Calculated properties

Si [Fd-3m], W on Si's site at the 90° Shockley partial, Burgers vector 1/6⟨112⟩, line along ⟨110⟩, glide plane (111), core structure: glide set, with the single-period reconstruction, one defect per 15.4 Å of line by DFT (r2SCAN) -> distance from W to its nearest atom (in the bulk, charge 0) 2.44 Å, Löwdin charge of W (in the bulk, charge 0) 0.45 e, Hirshfeld moment of W (in the bulk, charge 0) 1.46 μB, relaxation volume (in the bulk, charge 0) 6.2 Å³